First-principles data

We ran PET-OMat-S (machine-learned potential) on AuNi2VS4 (P-42m) and found that its G_H is 19.14 GPa, its polycrystalline Young's modulus (Hill) is 50.09 GPa, its elastic tensor component C11 is 89.73 GPa, its elastic tensor component C12 is 18.44 GPa, its elastic tensor component C13 is 22.90 GPa and its elastic tensor component C33 is 84.71 GPa.